AlGa2N2Sb [P63mc, #186] was studied in r²SCAN+rVV10, where its formation energy equals -0.34 eV per atom.